formula; space group; functional; energy of formation [eV/atom]
trigonal F6 Hg1 Rb1 Sc1; P312; DFT (r2SCAN); -3.1